Calculated properties

neutral Rh atom interacting with a neutral Ag atom in vacuum, vs. E$_{cm}$, classical scattering on the repulsive part of V(r), lowest state found by scalar-relativistic CCSD(T) (remark: not checked against measurements) → momentum-transport cross section for collisions at 100 eV 4.98 Å², momentum-transport cross section for collisions at 300 eV 3.19 Å², momentum-transport cross section for collisions at 1000 eV 1.84 Å², momentum-transport cross section for collisions at 3000 eV 1.02 Å²
gaseous TiCl(NH2)3 by PBE0-D3(BJ) → dipole moment of the molecule, μ 2.90 D, ε$_{HOMO}$ -7.58 eV, calculated HOMO/LUMO gap, ΔE$_H$-L 6.23 eV, ZPVE 200.5 kJ/mol, standard molar entropy S°_m(298 K) 377 J/(mol K), wavenumber of the strongest IR-active mode in the harmonic approximation 734 cm⁻¹